DFT results

Pb$_{2}$CPNIBr (Pm) was studied in MACE-MPA-0 (machine-learned potential), where its formation energy from the elements equals -0.28 eV/atom.
Within LAK, SiW$_{2}$AlC$_{2}$ (P6$_{3}$/mmc) (remark: doubtful: it includes the strain energy of another functional's geometry) is found to have a formation energy from the elements of 0.29 eV/atom.
Re$_{3}$MoO$_{12}$ (Pmmm) was studied in GGA-PBEsol (remark: doubtful: two programs disagree under PBEsol), where its formation energy from the elements equals -1.75 eV/atom.
K$_{2}$Ba$_{2}$SbBi (P4mm) was studied in SCAN+rVV10, where its formation energy from the elements equals -0.76 eV/atom.
Ge$_{2}$Bi$_{2}$S$_{2}$Te$_{3}$ (R3m) was studied in OFR2 (remark: doubtful: it includes the strain energy of another functional's geometry), where its formation energy from the elements equals -0.16 eV/atom.
Within GGA-PBEsol, Pb$_{7}$SSe$_{4}$Te$_{2}$ (R$\bar{3}$m) is found to have a formation energy from the elements of -0.49 eV/atom.
Within r²SCAN, RuCu$_{4}$Ag$_{4}$ (I4/mmm) is found to have a formation energy from the elements of 0.30 eV/atom.
HfZrV$_{4}$Mo$_{2}$C$_{6}$ (Pm) was studied in GGA-PBEsol, where its formation energy from the elements equals -0.44 eV/atom.
Within LAK, Mo$_{2}$WSi$_{3}$C$_{6}$ (P3m1) is found to have a formation energy from the elements of 0.15 eV/atom.
CrOF$_{2}$ (P4/mmm) was studied in r²SCAN (remark: not the ground state), where its formation energy from the elements equals -2.45 eV/atom.
La2Pd4Al3Si (P-4m2) was studied in r²SCAN, where its formation energy from the elements equals -0.90 eV/atom.
Within rev-vdW-DF2, PbCdSe$_{2}$ (Amm2) is found to have a formation energy from the elements of -0.40 eV/atom.